Calculations on ZrTiPd₂Si₄ in Pm (ε_biax = +1.5% in the (001) plane) with PBEsol yield a density of states within about 0.2 eV of the Fermi level of 0.405 states/eV per atom, an energy relative to the unstrained cell of 3.681 meV/atom and a mean in-plane stress, positive in tension of 2.643 GPa. Calculations on TaNbCN in R3̄m (under uniaxial strain of +3.6% in the [0001] direction, other dimensions fixed) with r²SCAN yield a density of states within about 0.2 eV of the Fermi level of 0.269 states/eV per atom, an energy relative to the unstrained cell of 21.76 meV/atom and a uniaxial stress, positive in tension of 17.36 GPa. Calculations on Ce₂Ru₂Al₂C in C2/m ([100] axis strained uniaxially by -0.5%) with HSEsol yield a density of states within about 0.2 eV of the Fermi level of 0.459 states/eV per atom, a spin polarisation near the Fermi level of 0.77 % and a largest spin moment on one atom of 0.940 μB. Calculations on Ti₄GaSn in P6̄m2 (ε_biax = +1% in the (0001) plane) with AM05 yield a density of states within about 0.2 eV of the Fermi level of 1.080 states/eV per atom. With HSE06, we obtain for L10 NiFe (+4.5% shear, axes [001] and [110]) a density of states within about 0.2 eV of the Fermi level of 0.439 states/eV per atom, a spin polarisation near the Fermi level of -55.55 % and a largest spin moment on one atom of 3.157 μB. Experiment gives unstrained Fe0.5Ni0.5 (alloy, Fm-3m) an ordered moment of 2.54 μB (single crystal, for Fe, 300 K, disordered, neutron scattering). Calculations on Ti4C3O in Cmmm with optPBE-vdW yield a density of states within about 0.2 eV of the Fermi level of 0.335 states/eV per atom. With LDA, we obtain for ScCoC2 in P4/nmm a density of states within about 0.2 eV of the Fermi level of 0.179 states/eV per atom. Calculations on Ti₂Rh₂Co₂ZnAl in P4̄m2 with r²SCAN yield a density of states within about 0.2 eV of the Fermi level of 0.578 states/eV per atom, a shear modulus (Hill average) of 69.98 GPa, a Young's modulus (Hill average) of 188.6 GPa, an elastic constant C11 of 331.3 GPa, an elastic constant C12 of 102.2 GPa and an elastic constant C13 of 183.2 GPa. With HSE06, we obtain for Zr₆RuSe in P1̄ a density of states within about 0.2 eV of the Fermi level of 0.434 states/eV per atom. Calculations on MnCr2SiSe6 in R3 (+2% biaxial strain in the (0001) plane, other dimensions held) with LDA yield a density of states within about 0.2 eV of the Fermi level of 0.276 states/eV per atom, a spin polarisation near the Fermi level of 46.78 % and a largest spin moment on one atom of 4.260 μB. With HSE06, we obtain for Li7Cu in Fm-3m a density of states within about 0.2 eV of the Fermi level of 0.387 states/eV per atom. Calculations on HfPt₂NiGe₂ in P4̄m2 with HSE06 yield a density of states within about 0.2 eV of the Fermi level of 0.439 states/eV per atom. With rev-vdW-DF2, we obtain for bcc Nb ([001] axis strained uniaxially by -3%) a density of states within about 0.2 eV of the Fermi level of 1.542 states/eV per atom, a mean Fermi velocity of 5.444 10⁵ m/s, an energy relative to the unstrained cell of 7.547 meV/atom and a uniaxial stress, positive in tension of -4.236 GPa. Calculations on La₄Zn₂Mg in R3̄m (same cell size and shape as La₄Zn₂Al) with WC yield a density of states within about 0.2 eV of the Fermi level of 1.225 states/eV per atom. Calculations on SnTe in P6₃/mmc with r²SCAN yield a density of states within about 0.2 eV of the Fermi level of 0.148 states/eV per atom and a mean Fermi velocity of 5.956 10⁵ m/s. Calculations on Ru₃Pt₂Ag in Cm (ε_biax = -0.5% in the (001) plane) with PBEsol yield a density of states within about 0.2 eV of the Fermi level of 1.113 states/eV per atom, an energy relative to the unstrained cell of 1.223 meV/atom and a mean in-plane stress, positive in tension of -2.734 GPa.